tantalum dihydride (Fm-3m), at the r2SCAN equilibrium geometry by HSE06 + Boltzmann transport with a constant mean free path (remark: the same calculation in r2SCAN missed its lab check) => effective carrier density derived from the magnitude of the averaged Hall coefficient at 295 K 3.75 ×10²² cm⁻³, μH(295 K) per nm of mean free path 2.23 cm2/V·s
fluorinated wurtzite ZnO(10-10), with 11.9 F per nm², surface Zn atom (bonded to 2 O and 2 F, and to Cl of the adsorbate; 2.7 Å below the adsorbate-free surface's top heavy atom) beside reacted MoO2Cl2 (split into ClMoO2 (on F, O and Zn) and Cl (on Zn)), adsorption density 0.75 nm⁻² by PBEsol ΔSCF on r2SCAN+rVV10 geometries (remark: its lab check passed, but had no case like this; the surface is metastable, as it has a lower form; its calibration, in a metal, may not carry over; other products may be lower) => Zn 2p3/2 BE (vs. E_vac of the adsorbate-free surface, one-point calibration to experiment) 1028.36 eV
an isolated pair of neutral Ar and Pb atoms, lowest electronic state found, relative to the separate atoms by scalar-relativistic CCSD(T) (remark: not checked against measurements; lacks spin-orbit coupling, which matters here) => energy relative to the separated atoms at R = 2.8 Å 0.126 eV, energy relative to the separated atoms at R = 3 Å 0.007 eV
W(110) (clean surface), WOCl4 adsorbed, 1.13 nm² surface unit cell by optB88-vdW//r2SCAN+rVV10 (remark: not checked against measurements; the adsorbed molecule has a nearly broken bond) => molecular ΔE_ads (negative for binding) -4.59 eV
gaseous SbMe2(NHtBu) by PBE0-D3(BJ) => total dipole moment 0.88 D, E_HOMO -6.37 eV, theoretical H-L gap 6.13 eV, ZPE correction to the electronic energy 551.4 kJ mol⁻¹, standard entropy S° at 298 K 467 J/(mol K), harmonic wavenumber of the strongest infrared band 1254 cm^-1
N on O's site in amorphous Ga-Zn oxide (Ga:Zn = 1:5), at an O site originally bonded to Ga at 1.80 Å, Ga at 1.82 Å, Zn at 1.96 Å by HISS (remark: a learned potential made the glass; not checked against measurements, and a related check on crystals missed; a single hole may be bound too weakly; one site in one model) => trap depth Ec − Et (-/0) 0.89 eV, trap level Et − Ev (-/0) 2.60 eV
diamond cubic silicon (Fd-3m), osmium at an interstitial site, charge -1, spin 1/2, about D2d symmetry, nucleus: Si with 4 Si at 2.35 to 2.36 Å, 5.95 Å from the atom with the most spin, mean of 4 alike by DD-PBE0 on HSE06 geometries (remark: the isotropic part lacks core polarization) => A_iso(²⁹Si) 2.27 MHz, anisotropic ²⁹Si hyperfine constant b (A∥ = a + 2b) -0.14 MHz
Sn-doped Σ9 (221)[1-10] symmetric tilt grain boundary of fcc Au, most favorable segregation site, 1 solute per 0.77 nm² by r²SCAN => smallest Sn-Au spacing around the Sn solute 2.76 angstrom, Q_Bader(Sn solute) 0.92 e, Voronoi atomic volume of segregated Sn 18.7 Å³
methylated amorphous SiO2 (a model of SiOCH), with 2.8 Si-CH3 and 1.4 OH per nm², inhibitor layer of butyl(dimethylamino)dimethylsilane (bound by SiMe2(nBu)(NMe2) + H* → SiC6H15* + C2H7N), 1.45 nm² cell by ωB97M-V//r2SCAN+rVV10 (remark: r2SCAN+rVV10 missed its lab check on layers' densities and losses; another form might fill its gaps; one patch of a glass that a learned potential made; the slab may have a lower form) => areal density at saturation (limit: no sites left, or further molecules bound more than 0.5 eV less strongly than the first) 0.7 molecules per nm²
freestanding HfO2 membrane with (011) faces and 8 cation layers, derived from the monoclinic P21/c polymorph, 2 O per face in a 37 Å² surface unit cell, each replaced with 2 F by one-shot HSE06 on r2SCAN+rVV10 orbitals and geometries (remark: this method missed its lab check; the k-mesh can miss a band edge) => IP (bulk VBM, average of both sides) 10.50 eV
wurtzite gallium nitride (P63mc), ruthenium replacing gallium, net spin moment: 0 μB for charge +1, 1 μB for charge 0 by r2SCAN + one-dimensional multiphonon theory with HSE06 coupling (remark: other routes probably dominate; such values missed their lab check badly, and real capture can be far faster) => electron capture cross section by direct multiphonon emission at 300 K for the defect in charge state +1 3.2e-16 cm², direct MPE hole capture cross section at 300 K (initial charge 0) 3.6e-22 cm²
the gas-phase reaction Hf(N(CH3)2)3Cp + Si(OH)(NH2)3 → Hf(OSi(NH2)3)(N(CH3)2)3 + CpH, second reactant: a molecular model of a silanol on nitride; surface modeled: silicon nitride by PW6B95-D3(BJ)//ωB97X-D3(BJ) (remark: not checked against measurements; another of the model's groups binds in the highest saddle, which may lie too low) => Δ‡H at 298 K (singlet PES, referenced to separated reactants) 18.6 kJ mol⁻¹
a-Ga-Zn-O (cation ratio Ga:Zn = 1:2), O atom (bonded to 1 Ga and 3 Zn; 3.01 Å from the defect) at an O vacancy (charge 0; the missing O was bonded to 2 Ga and 1 Zn; nearest metals Ga at 1.6 Å, Ga at 1.6 Å, Zn at 2.9 Å, Zn at 3.4 Å and Zn at 3.4 Å) by r²SCAN (remark: not checked against measurements; a learned potential made the glass; includes a lasting rearrangement of the glass; with the core hole its sign may differ) => O 1s XPS binding energy shift (initial-state approximation) referenced to the mean of all O sites in the defect-free film 0.54 eV, initial-state O 1s core-level shift (CLS) from the same atom's binding energy in the pristine structure -0.37 eV
low-density amorphous structure of InGaZnO4 at 5.24 grams per cubic centimetre, O atom (of a hydroxyl; neighbours Ga at 1.96 Å (which has 4 O), Zn at 2.04 Å (5 O), In at 2.52 Å (6 O); H at 0.984 Å; 0.98 Å from the defect) at interstitial H (charge +1; as a hydroxyl; nearest metals Ga at 2.4 Å, Zn at 2.5 Å, In at 2.9 Å, Zn at 2.9 Å and Zn at 3.0 Å) by r²SCAN (remark: not checked against measurements; a learned potential made the glass; includes a lasting rearrangement of the glass; without the cell's charged background, about 0.2 eV higher per unit of positive charge; with the core hole its sign may differ) => O 1s XPS binding energy shift (initial-state approximation) referenced to the mean of all O sites in the defect-free film 1.07 eV, initial-state O 1s core-level shift (CLS) from the same atom's binding energy in the pristine structure 1.02 eV
Pt(111)/a-HfO2/Pt(111), O atom (bonded to 3 Hf at 2.04 to 2.16 Å; 4.8 Å into the amorphous HfO2 from the electrode's outer plane) in a stack by r2SCAN ΔSCF (remark: atoms' shifts narrowly missed their lab check; one small model of the interface; the stack has a lower, rebuilt form; the oxide's binding energies are probably too high) => O 1s core-level binding energy referenced to EF and calibrated against one experimental peak 529.91 eV
amorphous Si3N4 surface with 4.3 NH2 nm⁻² and 4.3 NH nm⁻², reaction N-H* + Ru(PhEt)(Et-chd) → N-Ru(Et-chd)(PhEt·H)* (Ru(PhEt)(Et-chd) = (1-ethyl-1,4-cyclohexadiene)(ethylbenzene)ruthenium) at a full inhibitor layer of acetic acid (bound by AcOH + NH2* → C2H3O2* + NH3; 4.3 per nm²), less one molecule per cell,, at a gas pressure of 10 Pa, in a 1.16 nm² simulation cell by transition-state theory on optB88-vdW//r2SCAN+rVV10 (remark: not checked against measurements; a spectator ligand has slipped on or left its metal; an unconfirmed saddle; crowded by its periodic images; its edge-sharing tetrahedra may be unusually reactive; one patch of a glass that a learned potential made; the product can fall back, so it assumes a further step that takes 1 s; the slab has a lower form; with estimated vibrations) => log10 of net reaction events per site per second at 150 °C, disregarding competing reactions -22.7, log10 of net reaction events per site per second at 250 °C, disregarding competing reactions -21.3, log10 of net reaction events per site per second at 350 °C, disregarding competing reactions -20.4
gaseous SbO2Br⁻, doublet, anion of: bromodioxoantimony by ωB97X-D3(BJ) => center-to-ligand Sb-O separation 1.840 angstrom, antimony–bromine distance 2.613 angstrom, ∠Br–Sb–O 105 degrees, bond angle ∠(O–Sb–O) 119 degrees
bare W(110) against amorphous Si3N4 having 4.3 NH2 and 4.3 NH sites per nm², initial uptake of methoxo(methyl)bis(methylcyclopentadienyl)hafnium with no inhibitor, under 10 Pa of precursor by transition-state theory on r2SCAN+rVV10 (no better than guessing on published processes) (remark: this method missed its lab check on sticking probabilities; first steps on ideal surfaces, not a film's selectivity; one patch of a glass that a learned potential made; the slab has a lower form; this approach missed its lab check on selectivity; uptake on W(110) may be too high) => log10 of the relative uptake rate on W(110) versus Si3N4 at 150 °C 8.5, log10 of the relative uptake rate on W(110) versus Si3N4 at 250 °C 8.6, log10 of the relative uptake rate on W(110) versus Si3N4 at 350 °C 8.6
wurtzite AlN alloyed with Zn and Ti at 16.7% and 16.7% of the cation sites, respectively, (0001) film, equibiaxial strain -1%, one SQS realization, cell contents Al32Zn8Ti8N48 by r2SCAN+rVV10 => density (ρ) 3.923 g/cc, effective polar phonon frequency normal to the c axis 625 cm^-1, effective frequency of polar phonons polarised along c 556 cm^-1
gaseous Zr(SH)4, name: tetrakis(sulfanyl)zirconium by binary-encounter-Bethe (BEB) theory on Hartree-Fock orbitals with an ωB97M-V threshold (remark: not checked against measurements; Hartree-Fock's electronic state may differ from DFT's) => Maxwellian electron-impact ionization rate coefficient at Te = 2 eV 6.3e-16 m³/s, Maxwellian electron-impact ionization rate coefficient at Te = 3 eV 5.1e-15 m³/s, Maxwellian electron-impact ionization rate coefficient at Te = 5 eV 3.2e-14 m³/s, Maxwellian electron-impact ionization rate coefficient at Te = 10 eV 1.5e-13 m³/s
alumina, O recoil, corundum, PKA CN = 4 (Al), N = 190 atoms, T = 0 K, impulse ~3° off [11-20] and 24° off a PKA→ligand vector, impact parameter b = 0.2 Å for the O atom 4.8 Å ahead, one MD run with E_PKA = 42.8 eV by r²SCAN (remark: not checked against measurements) => trajectory maximum of E_pot − E_pot(perfect crystal) 30.37 eV
bare bixbyite In2O3(111), reaction InCl3* + DME(g) → InCl3(DME)* (DME = 1,2-dimethoxyethane) at a top In atom (originally bonded to 5 O), 1.78 nm² cell by ωB97M-V//r2SCAN+rVV10 (remark: not checked against measurements; a state may be metastable; the last uptake includes an O atom's return to its site) => ΔE_rxn for the ligand-uptake step -1.11 eV
HZO (Pc), hydrogen–hydrogen defect pair (H_{i}–H_{i}), atomically ordered alloy, global-minimum geometry for each charge state q by DD-r2SCAN (remark: the pair may not be bound; not checked against measurements) => relaxation volume (charge state +2, electron reservoir at the VBM) 3.9 Å³, trace of the relaxation volume tensor for q = +2, EF at the CBM 8.3 Å³, formation energy shift per percent of tensile biaxial (001) strain, q = +2, at EF = EV -76 meV/%, linear coefficient of E_f(ε) for uniaxial stress in the [100] direction, ε > 0 in tension, charge state +2, εF at the VBM -75 meV/%
polar orthorhombic (Pca21) Hf0.5Zr0.5O2, (001) film at +2% biaxial strain, one quasi-random Hf16Zr16O64 cell by LDA (remark: not checked against measurements) => mean strain-clamped static permittivity, electronic plus ionic 24.9, through-thickness static dielectric constant at fixed strain 24.6, average ion-clamped dielectric constant ε∞ 5.34, ε11^S (static, a = long axis) 21.6, static dielectric constant along b at fixed strain 28.4, εcc(0) at fixed strain, c being the polar axis 24.6
a-Ga-Zn-O (cation ratio Ga:Zn = 2:1), O atom (bonded to 2 Ga and 1 Zn; 3.26 Å from the defect) at an O vacancy holding one H (charge +1; as H on metal; the missing O was bonded to 3 Ga; nearest metals Ga at 1.8 Å, Ga at 2.0 Å, Ga at 2.3 Å, Zn at 3.2 Å and Ga at 3.3 Å) by r²SCAN (remark: such values missed their lab check; a learned potential made the glass) => ¹⁷O C_Q 6.20 MHz, electric field gradient asymmetry parameter 0.63
one excess H2O in molecular or dissociated (2 OH) form in a-InGaZnO (In/Ga/Zn = 2/1/3), at a site beside a void where it rests at charge 0 as two hydroxyls, with O bonded to Zn at 1.97 Å, Zn at 2.08 Å, In at 2.26 Å, and O bonded to Ga at 1.84 Å, Zn at 2.04 Å by HSE (remark: a learned potential made the glass; not checked against measurements, and a related check on crystals missed; one site in one model) => total energy of the two-hydroxyl configuration minus that of the molecular configuration -0.25 eV
amorphous mixed oxide of indium, gallium and zinc in the atomic proportions 1:1:4, Zn atom (bonded to 4 O at 1.89 to 2.32 Å), defect-free, melt-quenched sample 4 by LAK on r2SCAN geometries (remark: such values missed their lab check; a learned potential made the glass) => ⁶⁷Zn NMR quadrupolar coupling parameter C_Q 37.8 MHz
gaseous ReO2F3, name: trifluorodioxorhenium by binary-encounter-Bethe (BEB) theory on Hartree-Fock orbitals with an ωB97M-V threshold (remark: not checked against measurements; Hartree-Fock's electronic state may differ from DFT's) => total electron-impact ionization cross section Q_ion(15 eV) 0.0598 Å², total electron-impact ionization cross section Q_ion(20 eV) 0.703 Å², total electron-impact ionization cross section Q_ion(30 eV) 3.24 Å², total electron-impact ionization cross section Q_ion(50 eV) 6.21 Å², total electron-impact ionization cross section Q_ion(70 eV) 7.54 Å², total electron-impact ionization cross section Q_ion(100 eV) 8.25 Å²
O vacancy with 2 added H atoms near the amorphous SiO2/amorphous InGaZnO4 interface, 0.8 angstroms inside the InGaZnO4 (amorphous) from interface 1 by TASK (remark: one site in one model; the passivant doesn't stay bonded at the defect; includes a wider rearrangement of the stack; an unsure charge correction; its depth differs with its charge; the same calculation in HSE06 missed its lab check) => defect level (+4/+2) above EV of a-InGaZnO4 1.58 eV
clean Si(001)-2×1, reaction Si2H6(g) → Si2H5* + H* (dissociative adsorption; Si2H5 goes to the Si atom and H to the As atom) at the two atoms of one dimer (bare Si and bare As), 2.36 nm² cell by r2SCAN+rVV10 (remark: this method missed its lab check on barriers; a lower path may exist; its electronic state is in doubt) => reverse barrier height Eb,rev 1.70 eV
amorphous HfO2 on amorphous InGa3Zn2O8, Hf atom (bonded to 5 O at 1.98 to 2.13 Å; 1.4 Å into the amorphous HfO2 from the interface) in a stack by HSE06 ΔSCF (remark: atoms' shifts narrowly missed their lab check; one small model of the interface; the frozen core made Hf's shifts 21% too large in test molecules) => Hf 4f chemical shift from the average binding energy in the bulk-like region of the amorphous HfO2 0.05 eV
gas-phase reaction TeCl(NCO) → TeCl + NCO by ωB97M(2)//PBE0-D3(BJ) (remark: not checked against measurements; spin-orbit coupling is treated only roughly) => bond dissociation enthalpy (BDE) at 298 K 248.4 kJ mol⁻¹